Calculations on phosphorus at an interstitial site (P_i) in ordered Mg0.25Zn0.75Se in P-43m (ordered alloy) with DD-RSH-CAM yield a nearest-neighbor P-Se distance (charge state +1) of 2.29 angstrom, a nearest-neighbor P-Se distance (charge state 0) of 2.18 angstrom and a nearest-neighbor P-Se distance (charge state -1) of 2.26 angstrom.